First-principles data

## BaSbAs in P21/m
PET-MAD-S 1.6 (machine-learned potential) results
remark: without LO-TO splitting
maximum zone-center phonon frequency (no LO-TO splitting): 203 cm^-1

## (10-11)-oriented Sr4Pt2Au surface in R-3m, 8.8-Å-thick slab
HSE06 results
average DOS within approximately ±0.2 eV of the Fermi level: 0.539 states/eV per atom

## In7AlP4As4 in Pm, neutral In vacancy (site 5 of 7), 32-atom cell, from the pure elements
PBEsol results
formation energy: 3.41 eV

## HfNiGe in Pnma, (100) surface, 6.4 Å film
SG4 results
remark: doubtful: it includes the strain energy of another functional's geometry
surface energy per unit area: 2.53 J m-2

## TiMo3S6Te2 in P1, Te_i^{×}, calculated in a cell of 24 atoms
MS1 results
remark: doubtful: the cells may differ in a second way, such as a distortion that only some of them made, so their differences needn't come from the stated change
average DOS within approximately ±0.4 eV of the Fermi level: 0.332 states/eV per atom

## (100)-oriented CuGe2As3 surface in Imm2, 7.9-Å-thick slab
HSE06 results
remark: doubtful: it includes the strain energy of another functional's geometry
surface energy per unit area: 0.63 J m-2

## MoGaO4 in I4_1md, H_i^{×}, calculated in a cell of 36 atoms
r²SCAN results
max. displacement of host atoms: 0.229 Å

## Mg2Cd2ZnS5 in Imm2, Te substituting for S (site 5 of 5), 1 in 15
LDA results
remark: doubtful: it includes the strain energy of another functional's geometry
ΔE_sub: 1.28 eV

## VNb4O12 in P1, F_i^{×}, 34 atoms per supercell, pure elements as reference
PBEsol results
formation energy: -1.75 eV

## Cu5Al4 in I4/mmm, Ni substituting for Cu (next to 4 Al and 8 Cu), 1 in 15
HSE12 results
average DOS within approximately ±0.4 eV of the Fermi level: 0.186 states/eV per atom

## La2YScO6 in R3
mTASK results
conduction-band effective mass: 1.71 m_0

## (001)-oriented Nb8W2Mo surface in C2/m, 12.2-Å-thick slab
r²SCAN results
average DOS within approximately ±0.2 eV of the Fermi level: 0.902 states/eV per atom

## (100)-oriented Ti2PtSi2 surface in P4/mbm, 15.4-Å-thick slab
PBEsol results
work function: 3.98 eV

## LiCuAl2Se4 in I-42m
DD-r²SCANH results
computed largest gap near E_F: 2.916 eV
computed electronic gap between occupied and empty levels: 2.916 eV

## (100)-oriented Rh3Ga surface in I4/mmm, 7.7-Å-thick slab
rMS-RPBEl results
work function: 4.68 eV

## (100)-oriented Y2Au2Bi surface in P4/mbm, 3.9-Å-thick slab
PBEsol results
average DOS within approximately ±0.2 eV of the Fermi level: 0.634 states/eV per atom

## Cr3Pd7 in C2/m
vdW-DF2 results
remark: not the ground state
net magnetization: 0.94 μB per atom

## Ti4N3 in Cmmm, V_Ti^{×} (4-fold site), calculated in a cell of 28 atoms
r²SCAN results
average outward displacement of the defect's nearest neighbors: 0.069 Å
max. displacement of host atoms: 0.071 Å

## BaVO3Cl in Pnma, I_Cl, substitution level 1/8
rev-vdW-DF2 results
remark: doubtful: it includes the strain energy of another functional's geometry
ΔE_sub: 1.57 eV

## (100)-oriented Y5SiSe5 surface in C2/m, 6.1-Å-thick slab
r²SCAN results
work function: 3.50 eV

## (100)-oriented LiAgSO4 surface in I-4, 7.6-Å-thick slab
HSE06 results
ionization potential (IP): 7.89 eV

## TaMoS2Te2, Sc_Ta in a sheet, substitution level 1/6
HSE06 results
average DOS within approximately ±0.4 eV of the Fermi level: 0.281 states/eV per atom

## (100)-oriented ordered In0.6Al0.4As0.2Sb0.8 surface in C2, 19.8-Å-thick slab
r²SCAN results
ionization potential (IP): 4.89 eV

## LuPdAu3 in Cm
HSE06 results
computed E_g: 0.00 eV